Computed values

- pristine iridium (111) substrate, Br atom (bonded to Si) of intact adsorbed SiBr4, coverage 0.98 per nm²: PBEsol ΔSCF on r²SCAN+rVV10 geometries (remark: its lab check passed, but had no case like this; at best metastable, as a reacted form is lower; a charge-transfer final state, so the main line may lie higher) Br 3d5/2 BE (vs. E$_F$, one-point calibration to experiment) 68.75 eV